compound	space group	method	result
TiHgTe2	P-3m1	r2SCAN	net moment 0.00 μB per atom
NiRb2Cl6	Fm-3m	r2SCAN	volume 26.3 Å³ per atom